[r2SCAN+rVV10] bare Ru(0001), surface Ru atom (bonded to H and 9 Ru; level with the adsorbate-free surface's top heavy atom; one of 2 alike) beside the adsorbed product of the step RuCp2 → C10H9Ru* + H* (RuCp2 dissociates at a C-H bond of a ring), coverage 0.99 per nm² (remark: the product may have lower forms): bond length Ru-H = 1.90 Å, shortest bond length Ru-Ru = 2.58 Å, longest bond length Ru-Ru = 2.73 Å